First-principles data

According to r2SCAN, NiTi9O15 in P-1, triclinic (remark: the magnetic order is undecided) has a magnetic moment of 0.00 μ_B/atom.
At the r2SCAN level, Mg2GeSeBrCl3 in P-3m1, trigonal shows a magnetic moment of 0.00 μ_B/atom.